DFT results

According to r²SCAN, cubic WN (tungsten mononitride) (Pm-3m, no. 221) has a density of states within about 0.4 eV of the Fermi energy of 0.254 states/eV per atom.
At the HSE06 level, the (110) tetragonal ZnPt5Co4 surface (P4/mmm, no. 123) (5.7 Å film) (remark: doubtful: the run may have ended in a false, metastable or unconverged electronic or spin state) shows a work function of 4.9 eV.
At the PBEsol level, the (110) monoclinic Mo3Ti4 surface (C2/m, no. 12) (8.0 Å film) shows a work function of 3.5 eV.
At the WC level, the (100) surface of Ga4AlSb5 (I-4) (4.8 Å film) (remark: doubtful: it includes the strain energy of another functional's geometry) shows a surface energy of 0.8 J/m^2.
According to HSE06, rhombohedral Hf2ScLiO6 (R3, no. 146) has a theoretical largest eigenvalue gap in the neighborhood of the Fermi level of 6.411 eV and a theoretical E_LUMO − E_HOMO of 6.411 eV.
According to r²SCAN, a (100) film of TiGeO4 (about 9 Å thick (on the ordered crystal's own axes), with Sn for the outermost Ti) has a theoretical band gap Eg of 2.2 eV.
According to PBEsol, NaCl-type indium monoselenide has a density of states within about 0.4 eV of the Fermi energy of 0.437 states/eV per atom.
According to r²SCAN+rVV10, O_{F} (site 3 of 3) in monoclinic Ge2SnF8 (C2/m, no. 12) (1 in 24) has a lattice parameter a of 9.309 angstrom, a lattice parameter b of 7.067 angstrom, a c lattice constant of 5.011 angstrom, a ⟨dNN⟩ (dopant site, 2-fold coordination) of 1.860 angstrom and a ΔV_atom/V_atom of -3.861 %.
According to HSE12s, Ta5Nb3N8 (Amm2) has a cell volume per atom of 10 Å³/atom.
According to r²SCAN, Ti9Ge2Te16 (Cm) (close pair) (remark: doubtful: it includes the strain energy of another functional's geometry) has a pair binding energy (negative = bound) of 0.039 eV.
According to r²SCAN, Rh_{Ir} in L12 Ir3Nb (1 in 24) has a lattice parameter a of 3.903 angstrom, a ⟨dNN⟩ (dopant site, 12-fold coordination) of 2.758 angstrom and a ΔV_atom/V_atom of -0.105 %.
At the PBEsol level, monoclinic PdNi3B2 (Pm, no. 6) shows a density of states within about 0.4 eV of the Fermi energy of 0.507 states/eV per atom.
At the PBEsol level, rhombohedral Y8As3PS4 (R-3m, no. 166) shows a density of states within about 0.4 eV of the Fermi energy of 0.315 states/eV per atom.
At the SevenNet-l3i5 (machine-learned potential) level, neutral Al_{i} in hexagonal AlCaAsO (P63mc, no. 186) (32-atom cell, from the pure elements) shows a ΔEf of 2.8 eV.
According to LDA, the (010) orthorhombic Al2GaRu3 surface (Cmmm, no. 65) (12.6 Å film) (remark: doubtful: it includes the strain energy of another functional's geometry) has a surface energy of 2.7 J/m^2.
At the r²SCAN level, triclinic Ga3AlPAs2Sb (P1, no. 1) shows a harmonic average of the effective mass of holes over crystal directions of 0.171 m_0 and a mixing enthalpy with respect to I-4 Ga4PAs2Sb and I-4 Al4PAs2Sb of 2.834 meV atom⁻¹.